Computed values

At the PBEsol on HSE06 geometries level, N on O's site in rutile GeO2 (P42/mnm) (charge 0, spin 1/2, about C2v symmetry, nucleus: Ge with 5 O at 1.86 to 1.92 Å and 1 N at 1.91 Å, 1.91 Å from the atom with the most spin, mean of 2 alike) shows a CQ(⁷³Ge) of 32.6 MHz and a spin-up minus spin-down electron count in the atom's Voronoi cell of -0.005 electrons.
According to hybrid DFT (HSE06), Ge on In's site next to interstitial F in bixbyite In2O3 (Ia-3) (charge +1, spin 1/2, on the In site with 6 O at a mean 2.18 Å, about C1 symmetry, nucleus: Ge with 6 O at 1.86 to 2.00 Å, part of the defect, 1.89 Å from the atom with the most spin) (remark: a lower, rearranged state exists) has a CQ(⁷³Ge) of 17.9 MHz, an asymmetry of the EFG tensor of 0.64, a spin-up minus spin-down electron count in the atom's Voronoi cell of -0.011 electrons, a s-orbital spin population in the atom's PAW sphere of -0.005 electrons, a l = 1 component of the spin population in the atom's PAW sphere of -0.010 electrons and a d-projected spin magnetization within the atom's PAW sphere of -0.001 electrons.
According to PBEsol on HSE06 geometries, B on Si's site next to Ge on Si's site in α-quartz SiO2 (P3221) (charge +1, spin 1, about C1 symmetry, nucleus: Ge with 4 O at 1.71 to 1.79 Å, part of the defect, 3.55 Å from the atom with the most spin) (remark: HSE06, which gave the structure, may spread the hole too far) has a CQ(⁷³Ge) of -27.8 MHz and a spin-up minus spin-down electron count in the atom's Voronoi cell of 0.001 electrons.
According to r2SCAN on HSE06 geometries, Ge_N in wurtzite GaN (P63mc, #186) (charge +2, spin 3/2, about C3v symmetry, nucleus: Ge with 4 Ga at 2.39 to 2.41 Å, part of the defect and with the most spin) has a CQ(⁷³Ge) of 0.27 MHz and a spin-up minus spin-down electron count in the atom's Voronoi cell of 1.222 electrons.